According to RPBE//rev-vdW-DF2, the reaction Mo(CH3C(CH2)(CH3)N)((CH3)3CN)Cl2* → Mo((CH3)3CN)Cl2* + CH3C(CH2)(CH3)N* on Mo(110) (remark: the barrier may be far too high, as the path may not begin at the reactant's lowest pose; further bonds break past the saddle) has an activation energy from the adsorbed reactant of 0.45 eV.
According to r²SCAN+rVV10//rev-vdW-DF2, *CHNC(CH3)NC → *CNC(CH3)NC + *H over Ru(0001) (remark: the same calculation in rev-vdW-DF2 missed its lab check) has an activation energy from the adsorbed reactant of 0.17 eV.
At the optB88-vdW//rev-vdW-DF2 level, the dissociation of BN(C(CH3)(NCH3))(CH3)* into Me-amd* and B* on the Rh(111) surface (Me-amd: N,N'-dimethylacetamidinate) (remark: the same calculation in rev-vdW-DF2 missed its lab check) shows an activation energy from the adsorbed reactant of 1.46 eV.